At the r2SCAN+U level, Ag2FeF6 (space group C2/m) shows an unscreened plasma frequency of 1.33 eV, a Fermi-surface rms average of vF of 1.42 ×10⁵ m/s, a figure of merit ρ0λ of 42.0 ×10⁻¹⁶ Ω m², a minimum plasma energy ħω_p of 0.61 eV, an ωp,max of 1.94 eV and a resistivity × MFP along the best axis of 19.8 ×10⁻¹⁶ Ω m².

At the r²SCAN level, Ag5Cl5F2 (space group C2/m) shows an unscreened plasma frequency of 1.69 eV, a Fermi-surface rms average of vF of 2.54 ×10⁵ m/s, a figure of merit ρ0λ of 48.9 ×10⁻¹⁶ Ω m², a minimum plasma energy ħω_p of 0.05 eV, an ωp,max of 2.89 eV and a resistivity × MFP along the best axis of 17.6 ×10⁻¹⁶ Ω m².

According to r²SCAN, TiV5C6 (space group C2/m) has an unscreened plasma frequency of 4.71 eV, a Fermi-surface rms average of vF of 3.86 ×10⁵ m/s, a figure of merit ρ0λ of 9.01 ×10⁻¹⁶ Ω m², a minimum plasma energy ħω_p of 4.16 eV, an ωp,max of 5.04 eV and a resistivity × MFP along the best axis of 7.86 ×10⁻¹⁶ Ω m².

At the r²SCAN level, V5Al8 (space group Cm) shows an unscreened plasma frequency of 1.40 eV, a Fermi-surface rms average of vF of 1.61 ×10⁵ m/s, a figure of merit ρ0λ of 45.2 ×10⁻¹⁶ Ω m², a minimum plasma energy ħω_p of 1.19 eV, an ωp,max of 1.58 eV and a resistivity × MFP along the best axis of 36.3 ×10⁻¹⁶ Ω m².